{"formula": "CaScAu2Ga2", "sg": "P-3m1", "case": "on the lattice of SrScAu2Ga2", "xc": "HSE06", "average DOS within approximately ±0.2 eV of the Fermi level [states/eV per atom]": 0.365}
{"formula": "trigonal BaMgAu2Si2", "sg": "P-3m1, no. 164", "xc": "r²SCAN+D3(BJ)", "average DOS within approximately ±0.2 eV of the Fermi level [states/eV per atom]": 0.399}
{"formula": "cubic CaSc2O4", "sg": "Fd-3m, no. 227", "xc": "r²SCAN+D3(BJ)", "softest optical mode frequency at q = 0 (negative if unstable) [cm⁻¹]": 157.2, "direction-averaged optical dielectric constant": 3.785, "isotropically averaged refractive index n(λ → ∞)": 1.946, "ne − no": 0.000}
{"formula": "orthorhombic SrPbBr3Cl", "sg": "Pmm2, no. 25", "xc": "AM05", "remark": "doubtful: the cell and its end members may not have kept one structure", "ΔE_mix vs. P4/mmm SrPbCl4 and P4/mmm SrPbBr4 [meV per atom]": 5.260}
{"formula": "Ca2ScSe3", "sg": "Immm", "xc": "PBEsol", "average volume per atom [Å³/atom]": 23}
{"formula": "orthorhombic Li4CuNBrCl", "sg": "Imm2, no. 44", "xc": "HSE06", "calculated density [g/cm^3]": 2.785, "mean nearest-neighbor separation [Å]": 2.095, "unit-cell edge length a [Å]": 3.678, "unit-cell edge length b [Å]": 6.096, "unit-cell parameter c [Å]": 11.74, "mean bond length at the Br site for 6-fold coordination [Å]": 2.646}
{"formula": "MnFeCo2Ni8", "sg": "Fmm2", "xc": "optB88-vdW", "remark": "doubtful: it includes the strain energy of another functional's geometry", "enthalpy of formation [eV per atom]": 0.0}
{"formula": "monoclinic RuW2N3", "sg": "Cm, no. 8", "case": "using the TiW2N3 cell parameters", "xc": "HSE06", "calculated band gap [eV]": 0.0}
{"formula": "tetragonal SrRuCoAs2", "sg": "I-4m2, no. 119", "xc": "HSE12+SOC", "average volume per atom [Å³/atom]": 19}
{"formula": "trigonal InAl2PAs2", "sg": "P3m1, no. 156", "xc": "PBEsol", "average volume per atom [Å³/atom]": 24}
{"formula": "tetragonal Ag4SnSb", "sg": "P4/mmm, no. 123", "xc": "PET-OMat-S (machine-learned potential)", "enthalpy of formation [eV per atom]": 0.0}
{"formula": "monoclinic CaMg3Se4", "sg": "Cm, no. 8", "case": "pressure: 2 GPa", "xc": "r²SCAN", "static dielectric constant": 10}
{"formula": "Sr3CaBr8", "sg": "I4/mmm", "xc": "HSE06", "average volume per atom [Å³/atom]": 33}
{"formula": "PtMn", "sg": "Pm-3m", "case": "on the lattice of NiMn", "xc": "GW (G0W0@PBE)", "average DOS within approximately ±0.2 eV of the Fermi level [states/eV per atom]": 0.574, "spin polarisation near the Fermi level [%]": -22.98}
{"formula": "Na2PdH6", "sg": "Fm-3m", "case": "+2% uniaxial strain along [001]", "xc": "r²SCAN", "average volume per atom [Å³/atom]": 11}
{"formula": "monoclinic Sn2Ge3Se6", "sg": "C2, no. 5", "xc": "GAM", "enthalpy of formation [eV per atom]": -0.2}
{"formula": "triclinic NaBaAgSnTeS3", "sg": "P1, no. 1", "xc": "TASK", "electron effective mass m* [m0]": 0.96}
{"formula": "orthorhombic Pb3ZnS4", "sg": "Amm2, no. 38", "xc": "r²SCAN", "remark": "doubtful", "direction-averaged optical dielectric constant": 10.89, "isotropically averaged refractive index n(λ → ∞)": 3.300}
{"formula": "orthorhombic TaV3CN", "sg": "Imm2, no. 44", "xc": "r²SCAN", "average DOS within approximately ±0.2 eV of the Fermi level [states/eV per atom]": 0.730, "ħω_p (directional average) [eV]": 3.471, "orientation-averaged ρλ product [10⁻¹⁶ Ω m²]": 12.33}
{"formula": "tetragonal MnZnSn", "sg": "P4/nmm, no. 129", "xc": "HSE06", "remark": "not the ground state", "bulk modulus B0 [GPa]": 59}
{"formula": "MgBePb2As4", "sg": "I-4", "xc": "HSE06", "average volume per atom [Å³/atom]": 26}
{"formula": "Ba4SbTe2Cl", "sg": "I4/mmm", "case": "on the lattice of Sr4SbTe2Cl", "xc": "HSE12s+SOC", "calculated band gap [eV]": 0.4}
{"formula": "trigonal ZrNb2Si2C5", "sg": "P3m1, no. 156", "xc": "SevenNet-0 (machine-learned potential)", "remark": "doubtful: the cell is unstable against strain in DFT", "Voigt–Reuss–Hill shear modulus [GPa]": 49.77, "E_VRH [GPa]": 137.9, "elastic stiffness constant C11 [GPa]": 279.4, "elastic stiffness constant C12 [GPa]": 137.3, "elastic stiffness constant C13 [GPa]": 157.6, "elastic stiffness constant C33 [GPa]": 357.2}
{"formula": "NbS2H", "sg": "R3m", "xc": "HSE06+D3(BJ)", "calculated band gap [eV]": 2.2}
{"formula": "cubic ZrIrBi", "sg": "F-43m, no. 216", "xc": "HSE06", "calculated minimum direct band gap [eV]": 0.921}
{"formula": "hexagonal TaNi5", "sg": "P-62m, no. 189", "case": "-4.5% strain applied along the [0001] axis", "xc": "PBEsol", "remark": "without LO-TO splitting", "top zone-centre optical mode [cm⁻¹]": 346}
{"formula": "trigonal V2PdAuS4", "sg": "P-3m1, no. 164", "xc": "PBEsol", "elastic stiffness constant C33 [GPa]": 463.3, "elastic stiffness constant C44 [GPa]": 34.40, "Poisson's ratio νH in the Hill approximation": 0.300, "polycrystalline longitudinal elastic wave velocity vl [km/s]": 5.400, "transverse elastic wave velocity in the polycrystal [km/s]": 2.886, "Debye characteristic temperature from elastic data [K]": 383.6}
{"formula": "orthorhombic Sr2Li2AsPO8", "sg": "Amm2, no. 38", "xc": "PBEsol", "mh* (harmonic average over directions) [m0]": 2.552}
{"formula": "triclinic NaAlSnTeSe3", "sg": "P1, no. 1", "xc": "PBEsol", "softest optical mode frequency at q = 0 (negative if unstable) [cm⁻¹]": 41.49, "direction-averaged optical dielectric constant": 6.422, "isotropically averaged refractive index n(λ → ∞)": 2.534}
{"formula": "monoclinic InGaAl4P2Sb4", "sg": "Cm, no. 8", "xc": "PBEsol", "remark": "without LO-TO splitting", "top zone-centre optical mode [cm⁻¹]": 423}
{"formula": "tetragonal SrPdRhGe2", "sg": "I-4m2, no. 119", "xc": "PET-OMat-S (machine-learned potential)", "enthalpy of formation [eV per atom]": -0.7}
{"formula": "tetragonal V3WRu2", "sg": "P4/mmm, no. 123", "xc": "SG4", "enthalpy of formation [eV per atom]": -0.2}